Calculated properties

We ran PBEsol on cubic Cu2 Ge1 in Fm-3m, #225 and found that its elastic modulus C44 is 29.24 GPa, its νH is 0.416, its aggregate compressional wave velocity VP is 4.350 km/s, its transverse elastic wave velocity in the polycrystal is 1.645 km/s and its Debye temperature ΘD from the average sound velocity is 227.2 K.
When TiCo5 in F-43m is calculated with r2SCAN (remark: doubtful), the elastic modulus C44 is 95.17 GPa, the max. atomic spin moment ms is 1.884 Bohr magnetons, the νH is 0.305, the aggregate compressional wave velocity VP is 5.942 km/s, the transverse elastic wave velocity in the polycrystal is 3.144 km/s and the Debye temperature ΘD from the average sound velocity is 459.6 K.
When rhombohedral Ni4 O8 Sr1 in R-3m, #166 is calculated with CHGNet 0.3.0 (machine-learned potential), the elastic modulus C44 is 7.70 GPa, the νH is 0.396, the aggregate compressional wave velocity VP is 3.754 km/s, the transverse elastic wave velocity in the polycrystal is 1.558 km/s and the Debye temperature ΘD from the average sound velocity is 222.9 K.
When trigonal As1 Ca1 O6 Sb1 in P-31m, #162 is calculated with MACE-MPA-0 (machine-learned potential), the elastic modulus C44 is 42.67 GPa, the νH is 0.279, the aggregate compressional wave velocity VP is 6.222 km/s, the transverse elastic wave velocity in the polycrystal is 3.443 km/s and the Debye temperature ΘD from the average sound velocity is 485.6 K.
When rhombohedral Cl6 In2 Mg1 Pb1 in R-3, #148 is calculated with MACE-MPA-0 (machine-learned potential), the elastic modulus C44 is 9.69 GPa, the νH is 0.343, the aggregate compressional wave velocity VP is 2.959 km/s, the transverse elastic wave velocity in the polycrystal is 1.446 km/s and the Debye temperature ΘD from the average sound velocity is 155.1 K.
We ran MACE-MPA-0 (machine-learned potential) on rhombohedral Ga2 O6 Sb1 Sc1 in R3, #146 and found that its elastic modulus C44 is 31.07 GPa, its νH is 0.375, its aggregate compressional wave velocity VP is 5.140 km/s, its transverse elastic wave velocity in the polycrystal is 2.297 km/s and its Debye temperature ΘD from the average sound velocity is 339.8 K.
When rhombohedral Cd1 Ga1 Sb1 Te1 in R3m, #160 is calculated with PET-OMAD-S (machine-learned potential), the elastic modulus C44 is 18.29 GPa, the νH is 0.284, the aggregate compressional wave velocity VP is 3.473 km/s, the transverse elastic wave velocity in the polycrystal is 1.907 km/s and the Debye temperature ΘD from the average sound velocity is 200.9 K.
We ran MACE-MPA-0 (machine-learned potential) on trigonal Cd5 Mg1 S4 Te2 in P3m1, #156 and found that its elastic modulus C44 is 11.93 GPa, its νH is 0.353, its aggregate compressional wave velocity VP is 3.623 km/s, its transverse elastic wave velocity in the polycrystal is 1.729 km/s and its Debye temperature ΘD from the average sound velocity is 187.6 K.
When trigonal lanthanum oxide in P-3m1, #164 (fixed Pu2O3 cell) is calculated with PET-OMat-S (machine-learned potential), the elastic modulus C44 is 83.05 GPa, the νH is 0.360, the aggregate compressional wave velocity VP is 6.040 km/s, the transverse elastic wave velocity in the polycrystal is 2.826 km/s and the Debye temperature ΘD from the average sound velocity is 387.8 K. As measured, unstrained La2O3 (P-3m1) has a Debye temperature of 433 K.
When hexagonal Ag3 Au3 La2 Sr1 in P-62m, #189 is calculated with PET-OMat-S (machine-learned potential), the elastic modulus C44 is 14.50 GPa, the νH is 0.395, the aggregate compressional wave velocity VP is 2.793 km/s, the transverse elastic wave velocity in the polycrystal is 1.164 km/s and the Debye temperature ΘD from the average sound velocity is 133.4 K.
When tetragonal As1 Hf1 Ni6 in P4/mmm, #123 is calculated with MACE-MPA-0 (machine-learned potential), the elastic modulus C44 is 88.36 GPa, the νH is 0.309, the aggregate compressional wave velocity VP is 5.218 km/s, the transverse elastic wave velocity in the polycrystal is 2.741 km/s and the Debye temperature ΘD from the average sound velocity is 396.1 K.
When tetragonal Ge2 Mn1 Ni1 Sr1 in I-4m2, #119 is calculated with MACE-MPA-0 (machine-learned potential), the elastic modulus C44 is 50.35 GPa, the νH is 0.256, the aggregate compressional wave velocity VP is 4.421 km/s, the transverse elastic wave velocity in the polycrystal is 2.532 km/s and the Debye temperature ΘD from the average sound velocity is 315.5 K.
We ran PET-OMat-S (machine-learned potential) on trigonal Cd7 Hg1 S6 Se2 in P3m1, #156 and found that its elastic modulus C44 is 14.56 GPa, its νH is 0.350, its aggregate compressional wave velocity VP is 3.765 km/s, its transverse elastic wave velocity in the polycrystal is 1.807 km/s and its Debye temperature ΘD from the average sound velocity is 201.2 K.
We ran GAM on trigonal Al1 As2 Ga2 Sb1 in P3m1, #156 and found that its elastic modulus C44 is 28.36 GPa, its νH is 0.218, its Vickers hardness (empirical model) is 5.016 GPa, its aggregate compressional wave velocity VP is 4.514 km/s, its transverse elastic wave velocity in the polycrystal is 2.710 km/s and its Debye temperature ΘD from the average sound velocity is 298.2 K.
We ran EAM (force field) on tetragonal Cu3 Mo1 Ti4 in P4/mmm, #123 and found that its elastic modulus C44 is 82.92 GPa, its νH is 0.325, its aggregate compressional wave velocity VP is 5.394 km/s, its transverse elastic wave velocity in the polycrystal is 2.746 km/s and its Debye temperature ΘD from the average sound velocity is 369.6 K.
We ran PET-MAD-S 1.6+D3(BJ) (machine-learned potential) on SiSe2 in I-42d and found that its elastic modulus C44 is 34.76 GPa, its νH is 0.228, its aggregate compressional wave velocity VP is 3.663 km/s, its transverse elastic wave velocity in the polycrystal is 2.175 km/s and its Debye temperature ΘD from the average sound velocity is 244.4 K.